First-principles data

We ran HSE06 on an N atom (bonded to 3 Ga at 1.84 to 1.86 Å; 2.6 Å from the defect's centre; 0.9 Å into the GaN from the interface at the N face (000-1) of GaN) at interstitial H (charge -1; 1.0 Å into the amorphous Si3N4 from the interface at the N face (000-1) of GaN) in a stack of Si₃N₄ on polar GaN surfaces (remark: one small model of the interface) and found that its IAO-derived net atomic charge q(N) in the ground state is -0.93 e.